compound	case	functional	result
water-solvated [Ni(C<sub>2</sub>H<sub>2</sub>O<sub>2</sub>S)(H<sub>2</sub>O)<sub>4</sub>] complex	octahedral, triplet, ligand bound by 1 carboxyl O and 1 thiol S; ligand, in any protonation state: thioglycolate	B3LYP-D4/C-PCM with 12 explicit outer waters	average distance from nickel to the coordinated carboxyl oxygen 2.058 Å; mean bond length from Ni to the ligand's thiol S 2.396 Å; mean Ni–O(water) bond distance 2.147 Å; count of donated hydrogen bonds to outer-sphere water 8; hydrogen-bond number N<sub>HB</sub> (donor: outer waters, acceptor: solute) 7
[Ni(C<sub>2</sub>O<sub>4</sub>)<sub>2</sub>(H<sub>2</sub>O)<sub>2</sub>]²⁻ dianion in the aqueous phase	octahedral, triplet, ligand bound by 4 carboxyl O; ligand, in any protonation state: oxalate	B3LYP-D4/C-PCM with 12 explicit outer waters	average distance from nickel to the coordinated carboxyl oxygen 2.067 Å; mean Ni–O(water) bond distance 2.097 Å; count of donated hydrogen bonds to outer-sphere water 3; hydrogen-bond number N<sub>HB</sub> (donor: outer waters, acceptor: solute) 9